Simulation summary

With GGA-PBEsol, we obtain for a neutral interstitial nitrogen atom in tetragonal Y2Pt3AlSi4 (P-4m2, tetragonal) (30 atoms per supercell) a DOS near EF (about ±0.4 eV) of 0.315 states/eV per atom.

Calculations on tetragonal La14InAl (P4/mmm, tetragonal) with BEEF-vdW yield a DOS near EF (about ±0.4 eV) of 1.527 states/eV per atom.

With GGA-PBEsol, we obtain for tetragonal SrScSb (P4/nmm, tetragonal) a DOS near EF (about ±0.4 eV) of 1.189 states/eV per atom.

Calculations on iridium-site molybdenum in hexagonal IrAl3 (P6_3/mmc, hexagonal) (12.5% Mo substitution) with HSE06 yield a DOS near EF (about ±0.4 eV) of 0.123 states/eV per atom.

With GGA-PBEsol, we obtain for MnP-type molybdenum monoarsenide a DOS near EF (about ±0.4 eV) of 0.647 states/eV per atom, a VRH shear modulus G of 91.49 GPa, a VRH Young's modulus of 236.8 GPa, a Poisson's ratio (Hill) of 0.294, a longitudinal wave speed cL in a polycrystal of 5.924 km/s and a vt (polycrystal) of 3.198 km/s.

Calculations on a neutral aluminum-on-hafnium antisite defect in tetragonal HfNi4Al3 (P4/mmm, tetragonal) (32 atoms per supercell) with r²SCAN yield a DOS near EF (about ±0.4 eV) of 0.483 states/eV per atom.

With r²SCAN, we obtain for hafnium-site silver in orthorhombic HfCoSi (Pnma, orthorhombic) (on 1 of 8 sublattice sites) a DOS near EF (about ±0.4 eV) of 0.642 states/eV per atom.

With r2SCAN+rVV10, we obtain for hexagonal Nb4InGaB2 (P-6m2, hexagonal) a DOS near EF (about ±0.4 eV) of 0.307 states/eV per atom.

With SOGGA11, we obtain for monoclinic TiCu6Al6 (C2/m, monoclinic) a DOS near EF (about ±0.4 eV) of 0.329 states/eV per atom.

With optB88-vdW, we obtain for tetragonal La3In4Ge (I4/mcm, tetragonal) a DOS near EF (about ±0.4 eV) of 0.667 states/eV per atom.

With r2SCAN+SOC, we obtain for a neutral zirconium-on-germanium antisite defect in hexagonal Zr5Ge3N (P6_3/mcm, hexagonal) (36 atoms per supercell) a DOS near EF (about ±0.4 eV) of 0.469 states/eV per atom.

With rev-vdW-DF2, we obtain for Si substituting for As in Ta5As2P3 (P-6m2) (1 in 6) (remark: doubtful) a DOS near EF (about ±0.4 eV) of 0.341 states/eV per atom.

Calculations on a neutral aluminum-site vacancy in hexagonal Ga2AlN2P (P6_3mc, hexagonal) (36 atoms per supercell) with r2SCAN+D4 yield a DOS near EF (about ±0.4 eV) of 0.190 states/eV per atom.

With r²SCAN, we obtain for scandium-site yttrium in cubic ScPdNi4 (F-43m, cubic) (on 1 of 4 sublattice sites) a DOS near EF (about ±0.4 eV) of 1.188 states/eV per atom.

With HSE03, we obtain for tetragonal RhAgAuZn3 (I4/mmm, tetragonal) a DOS near EF (about ±0.4 eV) of 0.219 states/eV per atom and an E_mix (ref. RhAu2Zn3 and RhAg2Zn3, both P4/mmm) of -14.31 meV atom⁻¹.

With GGA-PBEsol, we obtain for monoclinic LaRhSn2 (C2/m, monoclinic) a DOS near EF (about ±0.4 eV) of 0.497 states/eV per atom.

Calculations on Ba8Au2P (C2/m) with GGA-PBEsol yield a DOS near EF (about ±0.4 eV) of 1.199 states/eV per atom, a VRH shear modulus G of 6.26 GPa, a VRH Young's modulus of 16.54 GPa, a Poisson's ratio (Hill) of 0.321, a longitudinal wave speed cL in a polycrystal of 2.193 km/s and a vt (polycrystal) of 1.127 km/s.

With GGA-PBEsol, we obtain for silicon-site gold in tetragonal Co2HfSi2 (I4/mmm, tetragonal) (on 1 of 10 sublattice sites) a DOS near EF (about ±0.4 eV) of 0.596 states/eV per atom.

Calculations on a neutral Ga-on-Al antisite (next to 4 N) in Ga6Al2N5As3 (P1) (32-atom cell) with r²SCAN yield a DOS near EF (about ±0.4 eV) of 0.043 states/eV per atom.

With HSE03, we obtain for a neutral silicon-on-copper antisite defect in tetragonal ScRhCuSi2 (I-4m2, tetragonal) (25 atoms per supercell) a DOS near EF (about ±0.4 eV) of 0.408 states/eV per atom.

Calculations on a neutral silicon-site vacancy in tetragonal LuCu2Si2 (I4/mmm, tetragonal) (25 atoms per supercell) with HSE06 yield a DOS near EF (about ±0.4 eV) of 0.228 states/eV per atom.

Calculations on platinum-site nickel (11-fold site) in tetragonal Pt5SnP (P4/mmm, tetragonal) (on 1 of 20 sublattice sites) with r2SCAN+rVV10 yield a DOS near EF (about ±0.4 eV) of 0.356 states/eV per atom.

Calculations on tetragonal Sc4MgZnGa2 (P4/mmm, tetragonal) with WC yield a DOS near EF (about ±0.4 eV) of 0.687 states/eV per atom.

Calculations on zinc-site gold in monoclinic Ir2CoZn (Cm, monoclinic) (on 1 of 9 sublattice sites) with GGA-PBEsol yield a DOS near EF (about ±0.4 eV) of 0.979 states/eV per atom, a spin polarisation near the Fermi level of -15.41 %, a net μ_spin per cell of 19.45 μB and a largest local spin magnetic moment μ_spin of 1.736 μB.

With GGA-PBEsol, we obtain for indium-site lead in cubic Mn2CoIn (F-43m, cubic) (on 1 of 8 sublattice sites) (remark: doubtful) a DOS near EF (about ±0.4 eV) of 0.813 states/eV per atom, a spin polarisation near the Fermi level of 15.06 %, a net μ_spin per cell of 16.25 μB and a largest local spin magnetic moment μ_spin of 3.125 μB.

With HISS, we obtain for Al substituting for Ge (site 4 of 8) in SnGe8C (Cm) (1 in 24) a DOS near EF (about ±0.4 eV) of 0.082 states/eV per atom.

With rMS-RPBEl, we obtain for a neutral indium-on-gold antisite defect (next to 1 Au, 1 In and 6 Sn) in hexagonal Au2InSn3 (P-6m2, hexagonal) (36 atoms per supercell) a DOS near EF (about ±0.4 eV) of 0.414 states/eV per atom.

With HSE06, we obtain for zirconium-site hafnium in tetragonal ZrNi2Si2 (I4/mmm, tetragonal) (on 1 of 5 sublattice sites) a DOS near EF (about ±0.4 eV) of 0.386 states/eV per atom.

Calculations on PtAuAl2 (P21/c) with AM05 yield a DOS near EF (about ±0.4 eV) of 0.236 states/eV per atom.

Calculations on TiRh4Zn2Al (P4/mmm) with vdW-DF yield a DOS near EF (about ±0.4 eV) of 0.261 states/eV per atom.

With r²SCAN, we obtain for a neutral oxygen-site vacancy in tetragonal LuCu2O4 (I4_1/a, tetragonal) (28 atoms per supercell) a DOS near EF (about ±0.4 eV) of 0.229 states/eV per atom, a spin polarisation near the Fermi level of 63.03 %, a net μ_spin per cell of 4 μB and a largest local spin magnetic moment μ_spin of 0.511 μB.

Calculations on orthorhombic La2Au (Pnma, orthorhombic) with r²SCAN yield a DOS near EF (about ±0.4 eV) of 0.899 states/eV per atom.